PET-OMat-S (machine-learned potential) run on ordered Zr0.75Ti0.25O2 (space group I-42m, tetragonal), Nb atom occupying a Zr lattice site (Nb_Zr) (8-fold site), site fraction 1/12 finished: substitution energy = 3.04 eV